* BaCuAl4Ge2 in P4/mmm: r2SCAN shear elastic modulus 40 GPa, modulus of elasticity in tension 99 GPa
* HfNbF3 in Pmmm, orthorhombic: r2SCAN shear elastic modulus 28 GPa, modulus of elasticity in tension 75 GPa
* Heusler ScCo2Sn: r2SCAN shear elastic modulus 87 GPa, modulus of elasticity in tension 213 GPa
* LuAuIn in P-62m, hexagonal, spin-unpolarized: r2SCAN shear elastic modulus 45 GPa, modulus of elasticity in tension 117 GPa
* ThRhIn in Pnma, orthorhombic: r2SCAN shear elastic modulus 32 GPa, modulus of elasticity in tension 87 GPa
* Ba2MnTiO6 in Fm-3m, cubic: r²SCAN+U shear elastic modulus 119 GPa, modulus of elasticity in tension 291 GPa
* NbCoB in Pnma, orthorhombic: r2SCAN shear elastic modulus 159.5 GPa, modulus of elasticity in tension 401 GPa
* Ni6SbTe2 in I4mm, tetragonal: r2SCAN shear elastic modulus 47 GPa, modulus of elasticity in tension 124 GPa
* GdBO3 in Pnma, orthorhombic: r2SCAN shear elastic modulus 56 GPa, modulus of elasticity in tension 148 GPa
* Hf5Ga4Pb in Cmcm, orthorhombic: r2SCAN shear elastic modulus 65 GPa, modulus of elasticity in tension 166 GPa
* Cs2LiBiF6 in Fm-3m, cubic, spin-unpolarized: r²SCAN+rVV10 shear elastic modulus 17 GPa, modulus of elasticity in tension 46 GPa
* Cu2Be in Pnma, no spin: r2SCAN shear elastic modulus 69 GPa, modulus of elasticity in tension 181 GPa